Computed values

At the r2SCAN+rVV10 level, Ti3AlC (R-3m) shows a DOS near EF (about ±0.4 eV) of 0.649 states/eV per atom.